First-principles data

| crystal | symmetry | functional | remark | ΔH$_f$ [eV per atom] |
|---|---|---|---|---|
| H$_2$Rb$_2$Te | No. 15 | r2SCAN meta-GGA | - | -0.74 |
| Mg6CdZn | I4/mmm | HSE06 hybrid DFT | doubtful: it includes the strain energy of another functional's geometry | -0.01 |